Simulation summary

Crystal, Space group, System, Functional, Remark, Result
SrLiBi, P6₃/mmc, -, HSE, -, computed energy gap 1.18 eV
K4CdP2, R-3m, on the lattice of K4CdAs2, WC, doubtful, directionally averaged hole effective mass (harmonic mean) 2.131 m₀
ZrSi₅C₄Ge₂, P3m1, -, HSE12s, -, atomic volume 14.1 Å3/atom
Fe₃GaSi₂, P6/mmm, -, BEEF-vdW, -, density of electronic states g(E) within roughly 0.4 eV on either side of the Fermi level 0.521 states/eV per atom; max. atomic spin moment ms 1.608 μ_B
TeOF₂, Pca2₁, -, SevenNet-0+D3(BJ) (machine-learned potential), -, formation energy -1.71 eV/atom
ZnCdSn₂P₃As, P1, "+2% biaxial strain in the (001) plane, other dimensions held", MACE-MPA-0 (machine-learned potential), -, strain energy 8.237 meV/atom; mean in-plane stress (negative in compression) 2.469 GPa
ordered HgS₀.₈Te₀.₂, I-4m2, -, r²SCAN, -, formation energy -0.20 eV/atom
ZrSn₃Se₈, R-3m, -, HSE06+D3(BJ), -, computed direct band gap 0.346 eV
ordered CdS₀.₂Te₀.₈, R3m, -1.6% uniaxial strain along [1-100], r²SCAN, -, min. optical phonon freq. at Γ (imag. as negative) 20.71 cm-1
BaAg2VS4, I222, -, HSE12, doubtful, computed energy gap 1.05 eV
Ba3PbTa2O9, P-3m1, -, MACE-MPA-0 (machine-learned potential), -, elastic constant C44 42.43 GPa; Hill-averaged Poisson ratio 0.310; longitudinal wave speed cL in a polycrystal 4.798 km/s; transverse wave speed cT in a polycrystalline solid 2.516 km/s; θD from the mean sound velocity 329.3 K
Ir₇In, Fm-3m, -, DFT-LDA, -, bulk modulus K 352 GPa
ordered InSe₀.₇₅S₀.₂₅, R3m, at 0.5 GPa, PET-MAD-S 1.6+D3(BJ) (machine-learned potential), -, atomic volume 28.0 Å3/atom
CaCdLaAg, P4mm, -, HSE, -, elastic constant C13 28.41 GPa; elastic constant C33 61.35 GPa; elastic constant C44 22.57 GPa; Hill-averaged Poisson ratio 0.289; longitudinal wave speed cL in a polycrystal 3.274 km/s; transverse wave speed cT in a polycrystalline solid 1.785 km/s
Al₄CS₂O₂, Cmc2₁, -, r²SCAN+rVV10, -, formation energy -1.64 eV/atom
PbCdSTe, P3m1, -, HSE, -, computed direct band gap 1.720 eV